When interstitial H in Ba2Sb (space group I4/mmm) is calculated with r2SCAN+rVV10, the binding energy of a single interstitial H atom is 1.18 eV, the ΔV_rel(H_i) is -0.3 Å^3 and the net spin moment change of the simulation cell after inserting one hydrogen atom is 0.90 μ_B.